[HSE03] ZrVS4 in Pc, (010) surface, 12.0 Å film (remark: doubtful: it includes the strain energy of another functional's geometry): specific surface energy = 0.83 J/m²
[DFT (PBEsol)] ZrIn2Ga (100) in I4/mmm, 4.1 Å film: specific surface energy = 1.39 J/m²